{"formula": "(110) Ir₂Fe surface", "sg": "Immm, #71", "xc": "r²SCAN", "adsorption energy of H by r2SCAN [eV]": -0.62, "adsorption energy of O by r2SCAN [eV]": 0.12, "adsorption energy of H less that of O by r2SCAN [eV]": -0.74}
{"formula": "Bi₄O₉B₂", "sg": "P2₁/c, #14", "xc": "r²SCAN", "bulk modulus [GPa]": 75}
{"formula": "Nb₂HfScC₄", "sg": "R3̄m, #166", "xc": "r²SCAN", "volume [Å³ per atom]": 12}
{"formula": "Ni₂LaSi", "sg": "R3̄m, #166", "xc": "r²SCAN", "energy of formation [eV per atom]": -0.7}
{"formula": "Sc2Mn3Co", "sg": "Cmcm", "xc": "r²SCAN", "largest atomic moment [μB]": 3.43, "magnetisation [T]": 0.30, "size of the spin polarisation at Fermi level [%]": 15, "lead of parallel spins over the best other order [meV per magnetic atom]": -99}
{"formula": "PdPt8", "sg": "I4/mmm", "case": "(301) surface", "xc": "r²SCAN", "work function [eV]": 5.7}
{"formula": "NbScGe", "sg": "P4/nmm, #129", "xc": "r²SCAN", "elongation of the equilibrium shape": 1, "flatness of the equilibrium shape": 1.468, "share of the equilibrium shape on its main form of face [%]": 34, "mean surface energy of the equilibrium shape [J/m²]": 1.58, "formation energy of a 5 nm particle [eV per atom]": -0.473, "sphericity of the equilibrium shape": 0.90}
{"formula": "Pd2ZrSn", "sg": "Fm-3m", "xc": "r²SCAN", "energy of formation [eV per atom]": -0.8}
{"formula": "Zr5Sn3C", "sg": "P63/mcm", "case": "(11-22) surface", "xc": "GGA-PBEsol", "surface energy [J/m²]": 1.8}
{"formula": "CoZr₃As₂", "sg": "Pnma, #62", "xc": "a learned potential, on slabs that it relaxed and DFT didn't", "mean surface energy of the equilibrium shape, from slabs that a learned potential relaxed and DFT didn't [J/m²]": 1.83, "share of the equilibrium shape on its main form of face, from slabs that a learned potential relaxed and DFT didn't [%]": 29.1, "flatness of the equilibrium shape, from slabs that a learned potential relaxed and DFT didn't": 1.05, "elongation of the equilibrium shape, from slabs that a learned potential relaxed and DFT didn't": 1.03, "sphericity of the equilibrium shape, from slabs that a learned potential relaxed and DFT didn't": 0.95}
{"formula": "CaLaN4", "sg": "P4/mmm", "xc": "r2SCAN+rVV10", "volume [Å³ per atom]": 14}
{"formula": "Ag2(ClO4)(SCN)", "sg": "C2/c", "case": "interstitial Li", "xc": "r2SCAN, against HSE06's band edges", "defect's donor level, below the conduction-band bottom [eV]": 1.91, "defect's acceptor level, above the valence-band top [eV]": 2.14, "defect's deepest level, from the nearer band edge [eV]": 1.91}
{"formula": "Cu2HfGa", "sg": "Fm-3m", "xc": "r2SCANh", "calculated band gap [eV]": 0.0}
{"formula": "Mg₂SrF₆", "sg": "P3̄1m, #162", "xc": "HSE", "calculated least direct gap [eV]": 9.48}
{"formula": "(421̄) Sr₃Zr₄SnAs₈O₃₂ surface", "sg": "Cm, #8", "xc": "r²SCAN", "remark": "perhaps lowered by a distortion", "surface energy [J/m²]": 0.6}
{"formula": "(112̄1) Al₃Pd₂U surface", "sg": "P6/mmm, #191", "xc": "r²SCAN", "surface energy [J/m²]": 1.7}
{"formula": "(041) V₂TiN surface", "sg": "C222₁, #20", "xc": "r²SCAN", "surface energy [J/m²]": 2.9}
{"formula": "KHoC₂O₆", "sg": "C2/c, #15", "xc": "r²SCAN", "bulk modulus [GPa]": 65}
{"formula": "Ta₄Ba₃O₁₂", "sg": "Im3̄m, #229", "xc": "r²SCAN", "calculated band gap [eV]": 0.0}
{"formula": "La2Ni4Ge3As", "sg": "P4mm", "xc": "r²SCAN", "energy of formation [eV per atom]": -0.8}
{"formula": "SnIn₂ZnO₆", "sg": "R3, #146", "xc": "derived from HSE06, and from the study of doping limits (r2SCAN, against HSE06's band edges)", "span between the two doping limits [eV]": 1.34}
{"formula": "LaAlH6", "sg": "R-3m", "case": "(10-10) surface", "xc": "r²SCAN", "surface energy [J/m²]": 0.6}
{"formula": "ordered Hf₀.₅Ti₁.₅N", "sg": "Amm2, #38", "xc": "r2SCAN+rVV10", "energy of formation [eV per atom]": -1.5}
{"formula": "(111̄) SnCdCu₂Te₂Se₂ surface", "sg": "C2, #5", "xc": "r2SCAN+rVV10", "remark": "may be polar", "surface energy [J/m²]": 0.5}
{"formula": "SnGa₄Sb₂Se", "sg": "I4̄2m, #121", "xc": "r²SCAN", "remark": "no self-trapped carrier was found", "hole self-trapping energy [eV]": 0.00}
{"formula": "BaSiN₂", "sg": "Cmce, #64", "xc": "an estimate of Ce³⁺'s light (r2SCAN+U ΔSCF and a learned potential's force constants, scaled to measurement)", "estimated energy of Ce³⁺'s 5d-4f emission [eV]": 2.84}
{"formula": "(001) NbHfGe surface", "sg": "I4/mmm, #139", "xc": "GGA-PBEsol", "surface energy [J/m²]": 2.0}
{"formula": "Tl₅Ho₃", "sg": "Cmcm, #63", "xc": "r²SCAN", "volume [Å³ per atom]": 26}
{"formula": "ZrLa₂N₃", "sg": "P3̄m1, #164", "xc": "r²SCAN", "volume [Å³ per atom]": 16}
{"formula": "α-Ta5Si3", "sg": "I4/mcm", "case": "(110) surface", "xc": "RPA, on RPBE's structures", "adsorption energy of CO in the RPA [eV]": -2.63}
{"formula": "W₃₁Ba", "sg": "Fm3̄m, #225", "xc": "r²SCAN", "volume [Å³ per atom]": 16}
{"formula": "S12A7 (Sr₁₂Al₁₄O₃₃)", "sg": "I4̄, #82", "case": "cobalt substituting for aluminum (CoAl)", "xc": "the study of a defect (r2SCAN, against HSE06's band edges)", "defect's formation energy in mid-gap, under the growth that favours it [eV]": 0.20}